DFT results

ErTa4C5 in R-3m was studied in r²SCAN, where its ΔE_f equals -0.70 eV/atom.
ThAlSiC2 in P3m1 (wavelength: 633, thickness: 10) was studied in r²SCAN, where its minimum plasma energy over polarizations equals 3.68 eV, its reflectance R at λ = 633 nm equals 51 %, its localized surface plasmon resonance quality factor −ε_1/ε_2 at 633 nm equals 0.00, its CIE 1976 lightness (L*) equals 79, its red–green coordinate a* equals -5 and its b* value equals 5.